Calculations on Cs2In4O7 (P-31m) with r²SCAN yield an atomic volume of 16 Å^3/atom.
With r²SCAN, we obtain for the La-Ni-Al compound La₃Ni₂Al₃ (Cmcm, orthorhombic) an atomic volume of 23 Å^3/atom.
With r²SCAN, we obtain for RbHClF (Ima2) an atomic volume of 22 Å^3/atom.
With r²SCAN, we obtain for gadolinium cobalt germanide (Gd₃Co₂Ge₃) (Cmcm, orthorhombic) an atomic volume of 20 Å^3/atom.